DFT results

Within HSE06, a single O vacancy in the near-interface region of an amorphous Al$_{2}$O$_{3}$/(-201)-oriented β-Ga$_{2}$O$_{3}$ structure (a-Al$_{2}$O$_{3}$ side of interface 1, d = 1.1 Å) (remark: one site in one model; shallow levels aren't counted; a lower structure may be missing) is found to have a stable charge with the Fermi level at the VBM of β-Ga2O3 of 2 e and a stable charge with the Fermi level at the CBM of β-Ga2O3 of 0.00 e.